Crystal, Symmetry, Theory, Remark, Formation energy from the elements [eV atom⁻¹]
Ta₅Mo₄, No. 139, LDA, doubtful: it includes the strain energy of another functional's geometry, -0.15
Ta₄GaGeC₂, No. 187, r2SCAN, -, -0.57
CaCoMnGe₂, No. 119, WC, doubtful: it includes the strain energy of another functional's geometry, -0.43
HfPd₄Al₃, No. 166, r2SCAN, -, -0.83
Fe₈Al₂Si, No. 12, PBEsol, -, -0.25
SrMgAg₂Zn₂, No. 164, PET-MAD-S 1.6 (machine-learned potential), -, -0.24
ordered ScSBr₀.₅I₀.₅, No. 25, rVV10, -, -1.98
Mg₆RhAg₂, No. 164, BEEF-vdW, doubtful: it includes the strain energy of another functional's geometry, -0.19
MgAg₂SnTe₃Se, No. 8, PBEsol, -, -0.30
Fe₄Pt₅Pd, No. 123, vdW-DF-cx, doubtful: it includes the strain energy of another functional's geometry, -0.19
Zr2AuZn, P4/mmm, PBEsol, -, -0.40
Sr₂TiRuO₆, No. 225, r2SCAN, -, -2.77
CrZn₄, No. 87, MACE-MPA-0 (machine-learned potential), -, 0.11
MgFeF₄, No. 15, r2SCAN, -, -3.04
Zr₄Pt₂NiPd, No. 6, N12, -, -0.79
MgMnCu2S4, I-42m, LDA, doubtful: it includes the strain energy of another functional's geometry, -0.62
VMo₃B₄, No. 6, SevenNet-0 (machine-learned potential), -, -0.65
lanthanum orthoantimonate, No. 15, optB88-vdW, doubtful: it includes the strain energy of another functional's geometry, -2.39
Ir2CoAl, P3m1, MS0, doubtful: it includes the strain energy of another functional's geometry, -0.21
BaEuH₂Cl₂, No. 74, PBEsol, -, -1.62
Hg₂ZnTe₃, No. 156, PBEsol, -, -0.21
Zr₃S₂Se₄, No. 146, SOGGA11, doubtful: it includes the strain energy of another functional's geometry, -1.44
SrBe₂P₂, No. 139, r2SCAN, -, -0.84
TiNiGe2, P4/nmm, PBEsol, -, -0.53